First-principles data

Eu₆NpO₁₂ (No. 148)
functional: r2SCAN meta-GGA
in-plane (ab) hole effective mass: 6.6 mₑ
m_h* (∥ c): 9.5 mₑ

CsRbMoSeS₂ (No. 12)
functional: r2SCAN+rVV10
m_h* along b: 2.2 mₑ
effective mass of holes at 7° to the bc-plane normal: 4.4 mₑ
hole effective mass m_h* at 7° from [001]: 5.3 mₑ